DFT results

[RPBE] GaIn2O6Sc (No. 146): conduction-band effective mass = 0.29 m₀
[DFT (r2SCAN)] Ba2LaNbO6 (No. 12), +1.5% (010) biaxial strain: conduction-band effective mass = 0.82 m₀
[PW91] GeSi (No. 6), uniaxial [010] strain of -0.8% (remark: doubtful: the gap is so narrow that the bands may be inverted): conduction-band effective mass = 0.39 m₀
[revTPSS] KO12P3Sn4 (No. 161), -2.4% (0001) biaxial strain: conduction-band effective mass = 1.55 m₀
[DFT-PBE] Al2InN4Sc (No. 156): conduction-band effective mass = 0.28 m₀
[DFT-PBEsol] O8Si3Sn (No. 143): conduction-band effective mass = 0.73 m₀
[mBJ] monoclinic CNa2O3, (001) biaxial strain, ε∥ = +3%, ε⊥ = 0 (remark: doubtful): conduction-band effective mass = 4.18 m₀
[rev-vdW-DF2] WMo3Te8 (Imm2), -1% biaxial strain in the (010) plane (remark: doubtful): conduction-band effective mass = 0.45 m₀
[DFT-PBE] Mg2O6TiZr (No. 123): conduction-band effective mass = 0.28 m₀
[GLLB-SC] Li2NbO6Ta (No. 146), +1% (0001) biaxial strain (remark: doubtful): conduction-band effective mass = 1.80 m₀
[DFT-PBEsol] Ag2As2HgMgS6 (No. 1): conduction-band effective mass = 0.43 m₀
[DFT-PBE] AlGaNP (No. 8), -1% (010) biaxial strain (remark: doubtful: the gap is so narrow that the bands may be inverted): conduction-band effective mass = 0.15 m₀
[DFT (LDA)] SnSi2O6 (C2), at 16 GPa: conduction-band effective mass = 0.43 m₀
[DFT-PBE] CaO6SrZr2 (No. 65): conduction-band effective mass = 0.55 m₀
[DFT-PBE] Ca2O6SbTa (No. 87): conduction-band effective mass = 0.57 m₀
[revPBE] O4SiSn (No. 51): conduction-band effective mass = 0.52 m₀